| crystal | case | functional | remark | result |
|---|---|---|---|---|
| Si(100)-(2×1), with one H on each dimer atom | etch step (*Ge)(*Si)(*SiH)SiH + HCl(g) → (*Si)(*SiH)SiHCl + *GeH (HCl breaking the Si-Ge back bond; Ge in place of one of the site's Si neighbours), 1.18 nm² cell | rev-vdW-DF2//r2SCAN+rVV10 | not checked against measurements | reactant adsorption energy before reaction (negative means binding) -0.17 eV; product energy with respect to the separated reactants -0.04 eV |
| amorphous SiO2 surface bearing 4.1 OH groups per nm² | reaction O-SiH2(NEt2)* + H2O → O-SiH2(OH)* + HNEt2 (co-reactant's ligand exchange; following O-H* + SiH2(NEt2)2 → O-SiH2(NEt2)* + HNEt2; the grafted Si is bonded to one O of the surface), surface cell area 1.45 nm² | HSE06-D3(BJ)//r2SCAN+rVV10 | not checked against measurements; one patch of a glass that a learned potential made | reactant adsorption energy (negative if bound) -0.40 eV; reaction energy ΔE, separated reactants → separated products -0.22 eV |
| Si0.5Ge0.5(100)-(2×1) with its dimer atoms each bearing one F | etch step (*Si)2(*SiF)GeF + HF(g) → (*Si)(*SiF)GeF2 + *SiH (HF breaking the Ge-Si back bond), initial bond lengths at one Ge site: Ge–F 1.74 Å, Ge–Si 2.40, 2.41, 2.46 Å, cell area 1.22 nm² | r2SCAN+rVV10 | not checked against measurements; one random arrangement of the alloy | reactant adsorption energy before reaction (negative means binding) -0.58 eV; product energy with respect to the separated reactants -0.04 eV |